{"formula": "F-43m LiZnP(110) on Ibam SiSe2(100), fit 2", "xc": "r2SCAN+rVV10", "interfacial work of separation [J m-2]": 0.176, "shortest nearest-neighbour distance across the interface [Å]": 2.81, "interface dipole [eV]": 0.124}
{"formula": "monoclinic Ba2ZnO3(001) deposited on tetragonal PbTiO3(100)", "xc": "r2SCAN+rVV10", "interfacial work of separation [J m-2]": 2.32, "shortest nearest-neighbour distance across the interface [Å]": 1.84, "interface dipole [eV]": -1.83}